| formula | system | lab value | functional | density of states within about 0.2 eV of the Fermi level [states/eV per atom] | mean Fermi velocity [10⁵ m/s] | spin polarisation near the Fermi level [%] | largest spin moment on one atom [μB] |
|---|---|---|---|---|---|---|---|
| D022-Mn₃Ga | -1% uniaxial strain along [001] | unstrained Mn3Ga (D0_22, I4/mmm): ordered moment = 3.29 μB (for Mn, 2b site, total magnitude, tilted 21 deg from c-axis, neutron diffraction) | WC | 0.777 | 2.881 | -54.92 | 2.974 |